BaBi3 (Pm-3m) / vdW-DF3-opt2 / calculated band gap: 0.00 eV
tetragonal CaNi₂Cu₄ (No. 139), Fe_{Ni}, on 1 of 8 sublattice sites / r2SCAN meta-GGA / N(E) within ~0.4 eV of EF: 0.551 states/eV per atom / near-EF spin polarization: -18.86 % / total spin moment per cell: 3.944 Bohr magnetons / largest single-site spin moment (m_max): 3.081 Bohr magnetons